Simulation summary

With HSE, we obtain for the P$_{Si}$–B$_{Ge}$ pair in zinc-blende Si$_{0.5}$Ge$_{0.5}$ in F-43m, No. 216 (ordered arrangement of the alloy atoms) a net spin moment (charge 0) of 0 μB.